Calculated properties

According to rev-vdW-DF2, an adlayer of TaCp on N-terminated ε-TaN(10-11) (1.12 nm² cell) (remark: a forced packing, past saturation) has a Φ(θ = 5.4 nm⁻²) of 3.69 eV and a mean net charge per adsorbate from Bader analysis, coverage 5.4 per nm² of 0.25 e. According to rev-vdW-DF2, NH2 overlayer on Ir(211) (surface cell area 1.09 nm²) (remark: at best metastable in rev-vdW-DF2; lies above a mixture of thinner and denser layers in rev-vdW-DF2) has a Φ(θ = 16.4 nm⁻²) of 3.20 eV and a mean net charge per adsorbate from Bader analysis, coverage 16.4 per nm² of -0.31 e. According to rev-vdW-DF2, NH2 overlayer on Rh(111) (surface cell area 1.01 nm²) has a Φ(θ = 1.0 nm⁻²) of 4.94 eV, a mean net charge per adsorbate from Bader analysis, coverage 1.0 per nm² of -0.22 e, a Φ(θ = 4.0 nm⁻²) of 3.71 eV, a mean net charge per adsorbate from Bader analysis, coverage 4.0 per nm² of -0.26 e, a Φ(θ = 6.0 nm⁻²) of 3.21 eV and a mean net charge per adsorbate from Bader analysis, coverage 6.0 per nm² of -0.30 e. According to rev-vdW-DF2, N(CH3)2/NiSi2(111) adlayer system with Si termination (surface cell area 1.15 nm²) has a Φ(θ = 6.1 nm⁻²) of 3.47 eV and a mean net charge per adsorbate from Bader analysis, coverage 6.1 per nm² of -0.74 e.